A15 Ti₃Pt, Be dopant on a Pt site, 1 in every 8 substituted
functional: DFT (PBEsol)
substitutional energy: 2.64 eV

ordered ScP₀.₅As₀.₅ in P4/mmm, tetragonal, Se dopant on an As site, 1 in every 8 substituted
functional: HSE06 hybrid DFT
remark: doubtful: it includes the strain energy of another functional's geometry
substitutional energy: -1.05 eV

Sc₃In₂AlN₆ in P-3m1, trigonal, P dopant on a N site (site 3 of 3), 1 in every 18 substituted
functional: MACE-MPA-0+D3(BJ) (machine-learned potential)
substitutional energy: 2.22 eV

Ag₆InSb in P-6m2, hexagonal, Cd dopant on an Ag site (site 1 of 2), 1 in every 18 substituted
functional: r2SCAN meta-GGA
remark: doubtful
substitutional energy: 0.05 eV

GeS₂ in P4₂/nmc, tetragonal, Br dopant on a S site, 1 in every 16 substituted
functional: DFT-LDA
substitutional energy: 0.80 eV

LaCu₃O₄ in Pm-3n, cubic, Zn dopant on a Cu site, 1 in every 12 substituted
functional: r2SCAN+rVV10
substitutional energy: -0.95 eV

Ca2BiS in R-3m, P substituting for S, 1 in 7
functional: DFT-LDA
remark: doubtful: it includes the strain energy of another functional's geometry
substitutional energy: 1.96 eV

Zr3S4Se2 in P-3m1, Br substituting for Se, 1 in 14
functional: r2SCAN+rVV10
substitutional energy: -0.38 eV

ordered Hf₀.₄Zr₀.₆Se₂ in P-1, triclinic, As dopant on a Se site (site 3 of 5), 1 in every 20 substituted
functional: vdW-DF-cx
remark: doubtful: it includes the strain energy of another functional's geometry
substitutional energy: 1.88 eV

Sc₂PdCu₂ in P4/mbm, tetragonal, Nb dopant on a Sc site, 1 in every 12 substituted
functional: r2SCAN meta-GGA
substitutional energy: 1.28 eV

keatite (SiO₂) in P4₃2₁2, tetragonal, Ga dopant on a Si site (site 1 of 2), 1 in every 12 substituted
functional: PBEsol+D3(BJ)
remark: doubtful: it includes the strain energy of another functional's geometry
substitutional energy: 5.95 eV

Ta4Al3 in P6/mmm, W substituting for Ta (8-fold site), 1 in 16
functional: HSE06 hybrid DFT
substitutional energy: 0.66 eV

MgY₂Al in P4/mmm, tetragonal, Ga dopant on an Al site, 1 in every 8 substituted
functional: r2SCAN meta-GGA
substitutional energy: -0.32 eV

Nb₂Mn₃Pt in P6₃/mmc, hexagonal, Pd dopant on a Pt site, 1 in every 6 substituted
functional: DFT-LDA
remark: doubtful: it includes the strain energy of another functional's geometry
substitutional energy: 0.96 eV

B20 NiSi, Co dopant on a Ni site, 1 in every 16 substituted
functional: SevenNet-0 (machine-learned potential)
substitutional energy: -0.43 eV

Ti₈C₅ in R-3m, rhombohedral, Ga dopant on a Ti site (3-fold site), 1 in every 16 substituted
functional: HSE06 hybrid DFT
substitutional energy: 1.89 eV